Computed values

Crystal & Symmetry & System & Method & Remark & Result \\
\hline
monoclinic hafnium(IV) oxide & - & C substitutional on O complexed with a Zr substitutional on Hf, charge -1, spin 1/2, on the O site with 4 Hf at a mean 2.20 Å, about C1 symmetry, nucleus: O with 3 Hf at 2.04 to 2.15 Å, 2.92 Å from the atom with the most spin & r2SCAN on HSE06 geometries & this charge is never the stable one & quadrupole coupling eQVzz/h of ¹⁷O -0.62 MHz; net spin on the atom (in its Voronoi cell) 0.025 electrons \\
TiAl3 & I4/mmm & Sc on Ti's site & r2SCAN & not checked against measurements & solution energy (against bulk Sc and bulk Ti) 0.37 eV \\
rupture of the Si–Br bond of the post-halogen-etch silicon model cluster Si(SiH₃)₃–Br by H₃PO₄(aq) & - & 3 further explicit waters, etchant at 1 mol/L, associative path & LC-ωPBE-D3(BJ)/SMD//B3LYP-D4 & this method missed its lab check & Gibbs energy of the intermediate relative to the separated reactants (adduct, 25 °C) 10.2 kJ/mol; Gibbs energy of the second transition state relative to the separated reactants (Si-Br breaks and H transfer, 25 °C) 14.8 kJ/mol \\
amorphous Ga2O3 & - & Ga atom (bonded to 4 O; to 5 O without the defect; 2.20 Å from the defect) at an O vacancy holding one H (charge +1; as H on metal; the missing O was bonded to 3 Ga; nearest metals Ga at 2.0 Å, Ga at 2.0 Å, Ga at 2.2 Å, Ga at 3.1 Å and Ga at 3.3 Å) & r2SCAN & not checked against measurements; a learned potential made the glass; without the cell's charged background, about 0.2 eV higher per unit of positive charge; with the core hole its sign may differ & initial-state Ga 1s binding-energy shift (relative to its element's mean in the defect-free film) 0.51 eV; initial-state Ga 1s binding-energy shift (relative to the same atom without the defect) 0.71 eV \\